Computed values

Crystal & Symmetry & Case & Functional & Remark & Result \\
\hline
InP & F-43m, No. 216 & under a constant hydrostatic pressure of 4 GPa, in shear on (111) along [11-2], other stresses relaxed, stress and strain counted from the hydrostatic state & HSE06 on r2SCAN geometries & on a coarse k-mesh that may miss the band edges & band gap at the r2SCAN maximum stress 0.20 eV \\
aqueous [Ru(C3H4N2)(OH)(H2O)4]⁺ & - & octahedral, singlet, ligand bound by 1 ring N, protonated at ring N; ligand, in any protonation state: imidazole & B3LYP-D4/C-PCM with no outer waters & - & r(Ru–N_ring) 2.032 Å; ruthenium–hydroxide bond length 2.068 Å; minimum Ru–O(H2O) bond distance 2.146 Å; largest Ru–Ow bond distance 2.211 Å \\
gas-phase dissociative ionization e⁻ + SbCl2(NMe2) → SbCl(NMe2)⁺ + Cl + 2 e⁻ & - & - & CCSD(T)//ωB97X-D3(BJ) & not checked against measurements & thermochemical reaction threshold ΔE(0 K) 10.23 eV \\
amorphous In-Ga-Zn oxide (In:Ga:Zn = 4:2:3) & - & Zn atom (bonded to 4 O at 1.96 to 2.08 Å), defect-free, quenched sample 5 & r2SCAN & such values missed their lab check; a learned potential made the glass & zinc-67 quadrupolar coupling C_Q -19.5 MHz; quadrupole asymmetry parameter η 0.48 \\
the reaction CoCp2* → Co(Cp)* + (Cp)* on Co(0001) & - & - & RPBE//rev-vdW-DF2 & this method puts whole depositions too far uphill & reaction energy with each species adsorbed separately -0.71 eV \\
SiI(ads) on Ti5Si3(0001) with Si/Ti termination & - & - & optB88-vdW//rev-vdW-DF2 & the same calculation in rev-vdW-DF2 missed its lab check; the program warned about an electronic state & reaction energy to form it from the gases SiH4, HI and H2 -1.95 eV \\
extra Al atom in borophosphosilicate glass at a 3:2:14 ratio of B to P to Si & - & charge 0, mean over cells' lowest sites & r2SCAN & this method missed its lab check; the glass is a bond-switching model & minimum interatomic distance to Al 1.71 Å \\
oxidative addition reaction Pt(CH2CHCH2)2 + H2 → PtH2(CH2CHCH2)2 in the gas phase & - & - & ωB97M-V//ωB97X-D3(BJ) & this method missed its lab check on activation energies & enthalpy of the singlet transition state relative to the separated reactants at 298 K 72.3 kJ mol⁻¹ \\
HfZrO4 & Pc & Ge migration by the interstitial mechanism, an ordered alloy, path: the lowest for long-range travel along one line, charge 0 & r2SCAN & a rival form or path lies close; not checked against measurements & diffusion barrier at -1.5% volume change under isotropic (hydrostatic) strain 1.421 eV; diffusion barrier at +1.5% volume change under isotropic (hydrostatic) strain 1.301 eV; migration barrier Em (ε_biaxial = -2%, (001) plane) 1.370 eV; migration barrier Em (ε_biaxial = +2%, (001) plane) 1.304 eV; migration energy at -1% strain under uniaxial stress along [100] 1.290 eV; migration energy at +1% strain under uniaxial stress along [100] 1.432 eV \\
e + MoH(CO)2 → H + Mo(CO)2+ + 2e (dissociative ionization, gas phase) & - & - & r2SCAN-D4//ωB97X-D3(BJ) & not checked against measurements & thermochemical reaction threshold ΔE(0 K) 10.11 eV \\
gaseous TiMe(NMe2)3 & - & - & PBE0-D3(BJ) & - & Ti-L bond length (L bound through C) 2.110 Å; Ti-L bond length (L bound through N) 1.887 Å; central Ti atomic charge from intrinsic atomic orbitals 1.32 e; q_Bader(Ti), central atom 2.06 e \\
fluorine-passivated wurtzite ZnO(10-10) with 11.9 fluorine atoms per nm² & - & reaction ZnH* + F* + H2(g) → ZnH2* + HF(g) at a top Zn atom (originally bonded to 4 F and 1 O), 1.34 nm² cell & HSE06-D3(BJ)//r2SCAN+rVV10 & not checked against measurements; a state may be metastable; the surface is metastable, as it has a lower form & reaction energy for uptake of the ligand 0.53 eV \\